Computed values

r2SCAN+rVV10 shifted to the HSE06 gap predicts that Cs2Rb2HgSb2 (R-3m) has a static refractive index n(0) of 2.40, an electronic contribution to the dielectric constant of 5.78, a refractive index n (λ = 589 nm) of 3.20, a birefringence Δn at long wavelengths of 0.633, a refractive-index anisotropy at 589 nm of 1.396 and a photon energy at which the direct absorption coefficient reaches 1 μm⁻¹ of 2.03 eV.
r2SCAN+rVV10 shifted to the HSE06 gap gives Tl2SeI2Br4 (I4/m) a static refractive index n(0) of 2.73, an electronic contribution to the dielectric constant of 7.43, a refractive index n (λ = 589 nm) of 3.27, a birefringence Δn at long wavelengths of 0.275, a refractive-index anisotropy at 589 nm of 0.741 and a photon energy at which the direct absorption coefficient reaches 1 μm⁻¹ of 2.29 eV.
r2SCAN+rVV10 shifted to the HSE06 gap gives InAlS2 (C2/c) a static refractive index n(0) of 2.96, an electronic contribution to the dielectric constant of 8.76, a refractive index n (λ = 589 nm) of 2.64, a birefringence Δn at long wavelengths of 1.042, a refractive-index anisotropy at 589 nm of 0.282 and a photon energy at which the direct absorption coefficient reaches 1 μm⁻¹ of 1.17 eV.
r2SCAN+U shifted to the HSE06 gap gives NiB2S4O16 (C2/c) a static refractive index n(0) of 1.60, an electronic contribution to the dielectric constant of 2.57, a refractive index n (λ = 589 nm) of 1.61, a birefringence Δn at long wavelengths of 0.025, a refractive-index anisotropy at 589 nm of 0.026 and an Abbe number (νd) of 81.
r2SCAN+U shifted to the HSE06 gap predicts that NiTi2O2(PO4)2 (P21/c) has a static refractive index n(0) of 1.91, an electronic contribution to the dielectric constant of 3.64, a refractive index n (λ = 589 nm) of 1.95, a birefringence Δn at long wavelengths of 0.183, a refractive-index anisotropy at 589 nm of 0.207 and an Abbe number (νd) of 28.
r2SCAN shifted to the HSE06 gap predicts that BaNbAsO6 (P312) has a static refractive index n(0) of 1.93, an electronic contribution to the dielectric constant of 3.72, a refractive index n (λ = 589 nm) of 1.97, a birefringence Δn at long wavelengths of 0.100, a refractive-index anisotropy at 589 nm of 0.113 and an Abbe number (νd) of 31.
r2SCAN shifted to the HSE06 gap gives PbHfF6 (Cmme) a static refractive index n(0) of 1.68, an electronic contribution to the dielectric constant of 2.82, a refractive index n (λ = 589 nm) of 1.70, a birefringence Δn at long wavelengths of 0.011, a refractive-index anisotropy at 589 nm of 0.011 and an Abbe number (νd) of 55.
r2SCAN shifted to the HSE06 gap predicts that Tl2PbCuF6 (P-1) has a static refractive index n(0) of 1.77, an electronic contribution to the dielectric constant of 3.13, a refractive index n (λ = 589 nm) of 1.80, a birefringence Δn at long wavelengths of 0.053, a refractive-index anisotropy at 589 nm of 0.062 and an Abbe number (νd) of 38.
r2SCAN shifted to the HSE06 gap predicts that LiMg2ReN4 (Pmn21) has a static refractive index n(0) of 2.26, an electronic contribution to the dielectric constant of 5.10, a refractive index n (λ = 589 nm) of 2.36, a birefringence Δn at long wavelengths of 0.017, a refractive-index anisotropy at 589 nm of 0.018 and an Abbe number (νd) of 17.
r2SCAN shifted to the HSE06 gap+SOC gives K2PbBeBr6 (R3) a static refractive index n(0) of 1.79, an electronic contribution to the dielectric constant of 3.20, a refractive index n (λ = 589 nm) of 1.84, a birefringence Δn at long wavelengths of 0.073, a refractive-index anisotropy at 589 nm of 0.084 and an Abbe number (νd) of 19.
r2SCAN shifted to the HSE06 gap gives Sr2Ti4O9F2 (C2/m) a static refractive index n(0) of 2.06, an electronic contribution to the dielectric constant of 4.23, a refractive index n (λ = 589 nm) of 2.12, a birefringence Δn at long wavelengths of 0.056, a refractive-index anisotropy at 589 nm of 0.062 and an Abbe number (νd) of 25.
r2SCAN+U shifted to the HSE06 gap predicts that Na2MnSiO4(CO3) (P21/m) has a static refractive index n(0) of 1.80, an electronic contribution to the dielectric constant of 3.23, a refractive index n (λ = 589 nm) of 1.86, a birefringence Δn at long wavelengths of 0.139, a refractive-index anisotropy at 589 nm of 0.175 and an Abbe number (νd) of 15.
r2SCAN+rVV10 shifted to the HSE06 gap gives SiCCl3F3 (C2/m) a static refractive index n(0) of 1.57, an electronic contribution to the dielectric constant of 2.47, a refractive index n (λ = 589 nm) of 1.59, a birefringence Δn at long wavelengths of 0.077, a refractive-index anisotropy at 589 nm of 0.081 and an Abbe number (νd) of 57.
r2SCAN+rVV10 shifted to the HSE06 gap gives Sn3GeBr8 (R-3m) a static refractive index n(0) of 2.33, an electronic contribution to the dielectric constant of 5.43, a refractive index n (λ = 589 nm) of 2.48, a birefringence Δn at long wavelengths of 0.081, a refractive-index anisotropy at 589 nm of 0.089 and a photon energy at which the direct absorption coefficient reaches 1 μm⁻¹ of 3.02 eV.
r2SCAN+rVV10 shifted to the HSE06 gap gives C12H16Br2CuN2O3 (P-1) a static refractive index n(0) of 1.69, an electronic contribution to the dielectric constant of 2.85, a refractive index n (λ = 589 nm) of 1.72, a birefringence Δn at long wavelengths of 0.152, a refractive-index anisotropy at 589 nm of 0.162 and an Abbe number (νd) of 33.
r2SCAN+rVV10 shifted to the HSE06 gap gives (NH4)2S (Fm-3m) a static refractive index n(0) of 1.73, an electronic contribution to the dielectric constant of 2.98, a refractive index n (λ = 589 nm) of 1.76, an Abbe number (νd) of 28, a photon energy at which the direct absorption coefficient reaches 1 μm⁻¹ of 5.01 eV and a calculated absorption onset energy minus bandgap of 0.48 eV.
r2SCAN shifted to the HSE06 gap predicts that Na3Y3PdO8 (R-3m) has a static refractive index n(0) of 1.95, an electronic contribution to the dielectric constant of 3.82, a refractive index n (λ = 589 nm) of 2.02, a birefringence Δn at long wavelengths of 0.168, a refractive-index anisotropy at 589 nm of 0.194 and an Abbe number (νd) of 19.
r2SCAN+U shifted to the HSE06 gap predicts that HgMn(SeO4)2 (C2/m) has a static refractive index n(0) of 1.87, an electronic contribution to the dielectric constant of 3.48, a refractive index n (λ = 589 nm) of 1.92, a birefringence Δn at long wavelengths of 0.061, a refractive-index anisotropy at 589 nm of 0.073 and a photon energy at which the direct absorption coefficient reaches 1 μm⁻¹ of 2.86 eV.
r2SCAN shifted to the HSE06 gap gives AgSc(SeO3)2 (Pnma) a static refractive index n(0) of 1.91, an electronic contribution to the dielectric constant of 3.63, a refractive index n (λ = 589 nm) of 1.94, a birefringence Δn at long wavelengths of 0.103, a refractive-index anisotropy at 589 nm of 0.112 and an Abbe number (νd) of 36.
r2SCAN+rVV10 shifted to the HSE06 gap predicts that KLaSe2 (P63/mmc) has a static refractive index n(0) of 2.24, an electronic contribution to the dielectric constant of 5.04, a refractive index n (λ = 589 nm) of 2.39, a birefringence Δn at long wavelengths of 0.117, a refractive-index anisotropy at 589 nm of 0.151 and an Abbe number (νd) of 11.
r2SCAN+rVV10 shifted to the HSE06 gap gives SiBCNH3Cl5 (P21/m) a static refractive index n(0) of 1.67, an electronic contribution to the dielectric constant of 2.78, a refractive index n (λ = 589 nm) of 1.69, a birefringence Δn at long wavelengths of 0.070, a refractive-index anisotropy at 589 nm of 0.074 and an Abbe number (νd) of 51.
r2SCAN+rVV10 shifted to the HSE06 gap gives Rb3AcO3 (Imma) a static refractive index n(0) of 1.80, an electronic contribution to the dielectric constant of 3.23, a refractive index n (λ = 589 nm) of 1.86, a birefringence Δn at long wavelengths of 0.069, a refractive-index anisotropy at 589 nm of 0.082 and a photon energy at which the direct absorption coefficient reaches 1 μm⁻¹ of 3.17 eV.
r2SCAN+rVV10 shifted to the HSE06 gap gives In2HfF6 (P-3m1) a static refractive index n(0) of 1.97, an electronic contribution to the dielectric constant of 3.89, a refractive index n (λ = 589 nm) of 2.25, a birefringence Δn at long wavelengths of 0.452, a refractive-index anisotropy at 589 nm of 0.793 and a photon energy at which the direct absorption coefficient reaches 1 μm⁻¹ of 2.59 eV.
r2SCAN+rVV10 shifted to the HSE06 gap gives CsAcMnSe3 (Cmcm) a static refractive index n(0) of 2.16, an electronic contribution to the dielectric constant of 4.66, a refractive index n (λ = 589 nm) of 2.27, a birefringence Δn at long wavelengths of 0.136, a refractive-index anisotropy at 589 nm of 0.176 and an Abbe number (νd) of 14.
r2SCAN shifted to the HSE06 gap gives Mg7(HAsO4)4(AsO4)2 (P-1) a static refractive index n(0) of 1.66, an electronic contribution to the dielectric constant of 2.77, a refractive index n (λ = 589 nm) of 1.68, a birefringence Δn at long wavelengths of 0.032, a refractive-index anisotropy at 589 nm of 0.033 and an Abbe number (νd) of 60.
r2SCAN+rVV10 shifted to the HSE06 gap gives GaI3 (P21/c) a static refractive index n(0) of 2.13, an electronic contribution to the dielectric constant of 4.55, a refractive index n (λ = 589 nm) of 2.25, a birefringence Δn at long wavelengths of 0.027, a refractive-index anisotropy at 589 nm of 0.033 and an Abbe number (νd) of 12.
r2SCAN shifted to the HSE06 gap gives Cs3Ca2F7 (I4/mmm) a static refractive index n(0) of 1.50, an electronic contribution to the dielectric constant of 2.25, a refractive index n (λ = 589 nm) of 1.51, a birefringence Δn at long wavelengths of 0.002, a refractive-index anisotropy at 589 nm of 0.002 and an Abbe number (νd) of 86.
r2SCAN shifted to the HSE06 gap+SOC gives Bi2ScRhO6 (P21/c) a static refractive index n(0) of 2.59, an electronic contribution to the dielectric constant of 6.73, a refractive index n (λ = 589 nm) of 2.76, a birefringence Δn at long wavelengths of 0.045, a refractive-index anisotropy at 589 nm of 0.068 and an Abbe number (νd) of 11.
r2SCAN+rVV10 shifted to the HSE06 gap predicts that RbKLi2Se2 (P4mm) has a static refractive index n(0) of 1.98, an electronic contribution to the dielectric constant of 3.92, a refractive index n (λ = 589 nm) of 2.06, a birefringence Δn at long wavelengths of 0.013, a refractive-index anisotropy at 589 nm of 0.017 and an Abbe number (νd) of 16.
r2SCAN+rVV10 shifted to the HSE06 gap predicts that NaCuCl3 (P-1) has a static refractive index n(0) of 1.80, an electronic contribution to the dielectric constant of 3.25, a refractive index n (λ = 589 nm) of 1.88, a birefringence Δn at long wavelengths of 0.292, a refractive-index anisotropy at 589 nm of 0.396 and an Abbe number (νd) of 10.
r2SCAN shifted to the HSE06 gap predicts that Bi2MgMnS4Br2 (C2/m) has a static refractive index n(0) of 2.66, an electronic contribution to the dielectric constant of 7.05, a refractive index n (λ = 589 nm) of 2.88, a birefringence Δn at long wavelengths of 0.257, a refractive-index anisotropy at 589 nm of 0.354 and a photon energy at which the direct absorption coefficient reaches 1 μm⁻¹ of 2.82 eV.
r2SCAN+rVV10 shifted to the HSE06 gap gives NaLiPaTe3 (Cmcm) a static refractive index n(0) of 2.48, an electronic contribution to the dielectric constant of 6.16, a refractive index n (λ = 589 nm) of 2.67, a birefringence Δn at long wavelengths of 0.168, a refractive-index anisotropy at 589 nm of 0.217 and a photon energy at which the direct absorption coefficient reaches 1 μm⁻¹ of 2.48 eV.